RPBE on rescaled r2SCAN geometries run on titanium (space group P6_3/mmc, no. 194), interstitial S atom, P_S2 = 1 bar, solid solution only, compounds not considered (remark: not checked against measurements; beyond the dilute limit, so only a formal value) finished: log10 of the equilibrium concentration of dissolved S in atoms per host atom at 100 °C = 22.7, log10 of the equilibrium concentration of dissolved S in atoms per host atom at 400 °C = 10.2, log10 of the equilibrium concentration of dissolved S in atoms per host atom at 800 °C = 4.5